| compound | space group | functional | density of states within about 0.4 eV of the Fermi level [states/eV per atom] |
|---|---|---|---|
| Mo5B2Si | I4/mcm | PBE | 0.617 |